First-principles data

## HgZn3SSe3 [Cm]
HSE06 results
calculated bandgap energy: 1.59 eV

## SeTe$_{2}$ [R3m], at a pressure of 1 GPa
HSE06+D3 results
calculated bandgap energy: 0.77 eV